Simulation summary

A neutral N interstitial in Ti8N4O in P-4m2 (26-atom cell, from the pure elements) was studied in SCAN (remark: doubtful: it includes the strain energy of another functional's geometry), where its formation energy equals -3.76 eV.

Within mBJ, the barium tin sulfide BaSnS3 in C2/m, No. 12 is found to have a strong-absorption onset (α = 10 μm⁻¹) of 3.419 eV, a reflectivity at 589 nm of 15.56 %, a real refractive index (589 nm) of 2.303, a k at 589 nm of 0.000, a real refractive index (193 nm) of 2.465 and a k at 193 nm of 1.541.

Within PBEsol, a S-on-As substitution (site 2 of 2) in Ga5N2PAs2 in R3m, No. 160 (1 in 8) (remark: doubtful) is found to have a substitution energy of -0.84 eV.

A Se-on-S substitution (site 2 of 2) in Y6As2PS3 in P-1, No. 2 (1 in 9) was studied in r²SCAN, where its cell parameter a equals 4.012 Å, its unit-cell edge length b equals 8.018 Å, its length of lattice vector c equals 8.966 Å, its average distance from the impurity site to the 6 nearest atoms equals 2.895 Å and its relative change in volume per atom equals 0.732 %.

Within r²SCAN, intermetallic Mg4Pt2AgPd5 in C2/m, No. 12 is found to have a ΔE_f of -0.55 eV per atom.

A Pb-on-In substitution in intermetallic AuCu3In in C2/c, No. 15 (1 in 6) was studied in HSE06, where its density of states N(E) averaged over approximately E_F ± 0.4 eV equals 0.225 states/eV per atom.

Within r²SCAN, IrSiTe in P21/c is found to have an average volume per atom of 19.5 Å³ per atom.

Within PET-OMat-S (machine-learned potential), a Cl-on-Se substitution (site 4 of 4) in Pt3TeSSe4 in P3m1, No. 156 (1 in 16) (remark: doubtful: it includes the strain energy of another functional's geometry) is found to have a substitution energy of 0.24 eV.

Within r²SCAN, a Pt-on-Rh substitution in rhodium tantalum oxide RhTaO4 in P2/c, No. 13 (1 in 4) is found to have a substitution energy of 2.08 eV.

Within PET-OMAD-S (machine-learned potential), the (010) surface of intermetallic SrZn2Sn2 in P21/m, No. 11 (9.0 Å film) is found to have a specific surface energy of 0.63 J/m^2.

Within evGW0@r2SCAN, ordered Sn0.5Si0.25Ge0.25N in Cm, No. 8 is found to have a computed E_g of 1.32 eV.

Within r²SCAN, a neutral Hg interstitial in Hg8STe7 in Fmm2 (32-atom cell, from the pure elements) is found to have a formation energy of 1.33 eV.

Within HSE06, N substituting for O (site 8 of 8) in MgZn3W4O16 in P2 (1 in 32) is found to have a substitution energy of 5.02 eV.

Within PBEsol, a neutral P-on-Al antisite (6-fold site) in barium aluminum phosphide Ba5Al5P in P-6m2, No. 187 (44-atom cell) is found to have a density of states N(E) averaged over approximately E_F ± 0.4 eV of 0.458 states/eV per atom.

Neutral interstitial Pd in intermetallic HfPd5Zn in P4/mmm, No. 123 (28-atom cell) was studied in r2SCAN+SOC, where its density of states N(E) averaged over approximately E_F ± 0.4 eV equals 0.459 states/eV per atom.

Within HSE06, the (11-20) surface of LuTeH in P-6m2 (5.8 Å film) is found to have a computed smallest direct gap of 1.679 eV.